| crystal | space group | functional | result |
|---|---|---|---|
| RbHg2F5 | Cmcm, no. 63 | r2SCAN+SOC | r2SCAN gap with the coupling 1.72 eV |
| Y6SnSe5 | C2/m | r2SCAN+rVV10 | electrons per atom (filled shells, Y 4d) 2.1; electrons per atom (filled shells, Sn 5s) 1.3; band centre from the Fermi level (filled shells, Sn 5s) -7.94 eV; electrons per atom (filled shells, Sn 5p) 3.2; band centre from the Fermi level (filled shells, Sn 5p) -2.14 eV; electrons per atom (filled shells, Se 4p) 4.6 |
| Ag5Zn6 | Immm, no. 71 | r²SCAN | mean Bader basin volume (Ag) 17.9 Å³; mean Bader basin volume (Zn) 14.3 Å³ |
| NdRhGe2 | Cmcm, no. 63 | r²SCAN | plasma frequency 4.92 eV; rms Fermi velocity 6.57 ×10⁵ m/s; resistivity times mean free path 14.1 ×10⁻¹⁶ Ω m²; lowest plasma frequency 2.83 eV; highest plasma frequency 6.01 eV; resistivity times mean free path along best axis 9.69 ×10⁻¹⁶ Ω m² |
| Rb3Au2TlSb2 | Pm, no. 6 | r2SCAN+rVV10 | electron mass (at 7° from a) 0.41 m_e; electron mass (along b) 0.48 m_e; electron mass (at 7° from the normal to the ab plane) 2.4 m_e |
| MnWO3 | R-3, no. 148 | r2SCAN+U | electron effective mass 1.30 m_e |
| Ti2Mo2C3 | C2/m, no. 12 | r²SCAN | elastic constant (C11) 411 GPa; elastic constant (C12) 144 GPa; elastic constant (C13) 165 GPa; elastic constant (C22) 466 GPa; elastic constant (C23) 104 GPa; elastic constant (C33) 393 GPa |
| Ca3PtP2 | Pnma | r²SCAN | r2SCAN gap without the coupling 0.12 eV |
| Y4Bi2SbSe | P2/m, no. 10 | r2SCAN+rVV10 | electrons per atom (filled shells, Y 4d) 2.0; electrons per atom (filled shells, Bi 6s) 1.6; band centre from the Fermi level (filled shells, Bi 6s) -11.34 eV; electrons per atom (filled shells, Bi 6p) 3.9; band centre from the Fermi level (filled shells, Bi 6p) -2.74 eV; electrons per atom (filled shells, Sb 5s) 1.5 |
| Mn2Pd4SnSb | R-3m, no. 166 | r²SCAN | log moment slope with log volume 0.31; hydrostatic bulk modulus 132 GPa |
| Cu15Al4Sn | P4/mmm, no. 123 | r²SCAN | reflectance (450 nm) 53 %; reflectance (550 nm) 51 %; reflectance (633 nm) 71 %; reflectance (650 nm) 74 % |
| Y6P5 | C2/m, no. 12 | r²SCAN | elastic constant (C46) 14.6 GPa |